Simulation summary

[rev-vdW-DF2//r2SCAN+rVV10] amorphous SiO2 with 4.1 OH per nm², reaction O-H* + SiH3(NiPr2) → O-SiH3* + HNiPr2 (first ligand exchange), 1.45 nm² cell (remark: r2SCAN+rVV10 missed its lab check on barriers; one patch of a glass that a learned potential made; the reference surface relaxed to a lower form): barrier height referenced to the adsorbed state = 0.21 eV, transition state energy with respect to the isolated reactants = -0.85 eV, barrier for the back reaction of the adsorbed products = 0.24 eV, ΔE‡_overall, largest rise from any state to a subsequent one, desorption step included = 0.43 eV
[HSE06-D3(BJ)//r2SCAN+rVV10] H/GaN(000-1), with the reaction site excluded from the H coverage, reaction CH3* + H* → CH4(g) (recombinative desorption) at two neighbouring top atoms (N-CH3 and N-H), fractional H surface coverage 0.75, slab supercell with 1.05 nm² surface area per side (remark: r2SCAN+rVV10 missed its lab check on barriers; a higher saddle may lie on the way; a spin crossing wasn't calculated; the saddle covers only part of the step): activation barrier = 4.25 eV
[RPBE//r2SCAN+rVV10] clean 2-layer Ge/Si(001)-2×1, reaction Si2H6(g) → SiH3* + SiH3* (dissociative adsorption; the two halves go to neighbouring atoms of two dimers in one row) at whichever two nearby dimer atoms give the lowest path (bare Ge and bare Ge), A = 2.36 nm² per surface cell (remark: r2SCAN+rVV10 missed its lab check on barriers): barrier height referenced to the adsorbed state = 0.95 eV, transition state energy with respect to the isolated reactants = 1.17 eV, activation energy of the reverse reaction = 1.87 eV, energetic span δE, max(Ej − Ei) with state j after state i = 1.17 eV
[rev-vdW-DF2//r2SCAN+rVV10] Mo(110) surface, no adsorbates or surface termination groups, reaction OMe* → H2C=O* + H* (ligand's decomposition on a metal; following MeOH → OMe* + H), A = 1.12 nm² per surface cell: activation barrier = 0.88 eV, activation energy of the reverse reaction = 0.68 eV